- ZnNa2SiSe4 [#121]: hybrid DFT (HSE06) formation energy -0.86 eV per atom
- SnAuSb [#216]: vdW-DF-cx formation energy 0.03 eV per atom
- Cu8Mo [#139]: MS-PBEl (remark: doubtful: it includes the strain energy of another functional's geometry) formation energy 0.17 eV per atom
- In2B4P3Sb3 [#156]: PET-OMAD-S (machine-learned potential) formation energy 0.14 eV per atom
- LiNbRhTl [F-43m]: DFT-PBEsol formation energy -0.19 eV per atom
- Bi2Ba2Se7 [#74]: MACE-MPA-0 (machine-learned potential) formation energy -0.80 eV per atom
- SnGe14Si [#156]: SCAN (remark: doubtful: it includes the strain energy of another functional's geometry) formation energy 0.04 eV per atom
- Al5PtCo2Ir2 [#12]: DFT (r2SCAN) (remark: doubtful: it includes the strain energy of another functional's geometry) formation energy -0.83 eV per atom